Compound	System	Method	Remark	Result
BH2 adsorbed on Rh(111) precovered with 2.5 Me-amd per nm²	1.57 nm² cell, Me-amd: N,N'-dimethylacetamidinate	optB88-vdW//rev-vdW-DF2	the same calculation in rev-vdW-DF2 missed its lab check on clean surfaces	energy of formation from BH3(g) and H2(g) -2.15 eV
Si(100)-(2×1), with one H on each dimer atom	reaction Si-H* + SiH2(NHtBu)2 → Si-NHtBu* + SiH3(NHtBu) (ligand's swap with surface hydrogen), 1.18 nm² cell	r2SCAN+rVV10	-	length of the new silicon–nitrogen bond in the reaction product 1.73 Å